First-principles data

amorphous InGaZnO4 film surface with an areal OH density of 6.9/nm², bis(ethylcyclopentadienyl)ruthenium adsorbed, A = 1.16 nm², P = 10 Pa
functional: transition-state theory on ωB97M-V//r2SCAN+rVV10
remark: not checked against measurements; crowded by its periodic images; one patch of a glass that a learned potential made; the slab has a lower form
log10 of the equilibrium fractional coverage by the intact molecule, ignoring reactions (250 °C): -2.0

bare W(110), tetrakis(dimethylamido)hafnium adsorbed on a full inhibitor layer of trimethoxy(phenyl)silane (bound by SiPh(OMe)3 → SiC9H13O3* + ½ H2; 1.3 per nm²), less one molecule per cell,, 1.48 nm² cell, gas at 10 Pa
functional: transition-state theory on r2SCAN+rVV10
remark: not checked against measurements; with estimated vibrations
log10 of the equilibrium fractional coverage by the intact molecule, ignoring reactions (250 °C): 0.0

amorphous SiO2 with 4.1 OH per nm², bis(cyclopentadienyl)dimethylhafnium adsorbed on a full inhibitor layer of trimethoxy(propyl)silane (bound by Si(nPr)(OMe)3 + H* → SiC5H13O2* + CH4O; 2.8 per nm²), less one molecule per cell,, 1.45 nm² cell, gas at 10 Pa
functional: transition-state theory on ωB97M-V//r2SCAN+rVV10
remark: not checked against measurements; one patch of a glass that a learned potential made; the slab has a lower form; with estimated vibrations
log10 of the equilibrium fractional coverage by the intact molecule, ignoring reactions (250 °C): -6.2

clean Ru(0001), MoO2Cl2 adsorbed on a full inhibitor layer of butanethiol (bound by BuSH → C4H9S* + ½ H2; 5.7 per nm²), less one molecule per cell,, A = 1.57 nm², P = 10 Pa
functional: transition-state theory on rev-vdW-DF2//r2SCAN+rVV10
remark: not checked against measurements; it binds more strongly between the inhibitors; the adsorbed precursor is ionized, so this holds only at about one per cell; with estimated vibrations
log10 of the equilibrium fractional coverage by the intact molecule, ignoring reactions (400 °C): -7.2

bare TiN(100), bis(ethylbenzene)molybdenum adsorbed on a full inhibitor layer of bis(dimethylamino)dimethylsilane (bound by SiMe2(NMe2)2 → SiC4H12N* + C2H6N*; 1.1 per nm²), 1.78 nm² cell, gas at 10 Pa
functional: transition-state theory on r2SCAN+rVV10
remark: not checked against measurements; a structure isn't fully relaxed; with estimated vibrations
log10 of the equilibrium fractional coverage by the intact molecule, ignoring reactions (250 °C): -7.4

amorphous Si3N4 film surface with NH2 and NH site densities of 4.3 and 4.3 nm⁻², respectively, MoO2Cl2 adsorbed on a full inhibitor layer of benzotriazole (bound by benzotriazole + NH2* → C6H4N3* + NH3; 3.4 per nm²), less one molecule per cell,, A = 1.16 nm², P = 10 Pa
functional: transition-state theory on HSE06-D3(BJ)//r2SCAN+rVV10
remark: not checked against measurements; one patch of a glass that a learned potential made; the slab has a lower form; with estimated vibrations
log10 of the equilibrium fractional coverage by the intact molecule, ignoring reactions (400 °C): -3.7

clean Cu(111), bis(ethylcyclopentadienyl)ruthenium adsorbed on a full inhibitor layer of pyrrole (bound by pyrrole → C4H4N* + ½ H2; 4.0 per nm²), less one molecule per cell,, A = 1.48 nm², P = 10 Pa
functional: transition-state theory on rev-vdW-DF2//r2SCAN+rVV10
remark: not checked against measurements; with estimated vibrations
log10 of the equilibrium fractional coverage by the intact molecule, ignoring reactions (250 °C): -6.0

clean Pt(111), MoCl5 adsorbed on a full inhibitor layer of bis(dimethylamino)dimethylsilane (bound by SiMe2(NMe2)2 → SiC6H17N2* + ½ H2; 1.2 per nm²), less one molecule per cell,, A = 1.67 nm², P = 10 Pa
functional: transition-state theory on optB88-vdW//r2SCAN+rVV10
remark: not checked against measurements; its electronic state is in doubt; with estimated vibrations
log10 of the equilibrium fractional coverage by the intact molecule, ignoring reactions (400 °C): 0.0

amorphous HfO2 film surface with an areal OH density of 6.7/nm², HfCl4 adsorbed on a full inhibitor layer of iodoethane (bound by EtI → C2H5* + I*; 1.7 per nm²), A = 1.19 nm², P = 10 Pa
functional: transition-state theory on ωB97M-V//r2SCAN+rVV10
remark: not checked against measurements; one patch of a glass that a learned potential made; with estimated vibrations
log10 of the equilibrium fractional coverage by the intact molecule, ignoring reactions (250 °C): 0.0

clean Mo(110), Mo(CO)6 adsorbed on a full inhibitor layer of 1,3-dimethylimidazol-2-ylidene (bound by IMe → C5H7N2* + ½ H2; 2.6 per nm²), A = 1.54 nm², P = 10 Pa
functional: transition-state theory on optB88-vdW//r2SCAN+rVV10
remark: not checked against measurements; the adsorbed precursor has a lower state, perhaps behind a barrier; with estimated vibrations
log10 of the equilibrium fractional coverage by the intact molecule, ignoring reactions (250 °C): -6.8

Cu2O(100) with 5.6 bridging OH per nm² (a model of copper's native oxide), HfCl4 adsorbed on a full inhibitor layer of ethanol (bound by EtOH + OH* → C2H5O* + H2O; 5.6 per nm²), 1.43 nm² cell, gas at 10 Pa
functional: transition-state theory on HSE06-D3(BJ)//r2SCAN+rVV10
remark: not checked against measurements; with estimated vibrations
log10 of the equilibrium fractional coverage by the intact molecule, ignoring reactions (250 °C): -9.1

(3 NH2 + 1 NH3) per 4 top Al atoms on AlN(0001), pyridine adsorbed, A = 1.00 nm², P = 10 Pa
functional: transition-state theory on optB88-vdW//r2SCAN+rVV10
remark: not checked against measurements; the polar slab has an unscreened field
log10 of the equilibrium fractional coverage by the intact molecule, ignoring reactions (250 °C): -6.7

pristine TiC(100), MoF6 adsorbed, A = 1.21 nm², P = 10 Pa
functional: transition-state theory on optB88-vdW//r2SCAN+rVV10
remark: not checked against measurements
log10 of the equilibrium fractional coverage by the intact molecule, ignoring reactions (250 °C): 0.0

Al2O3 (amorphous, 7.2 surface F per nm²), MoOCl4 adsorbed, A = 1.11 nm², P = 10 Pa
functional: transition-state theory on ωB97M-V//r2SCAN+rVV10
remark: not checked against measurements; includes a rearrangement of the surface; one patch of a glass that a learned potential made; the slab has a lower form
log10 of the equilibrium fractional coverage by the intact molecule, ignoring reactions (250 °C): -1.4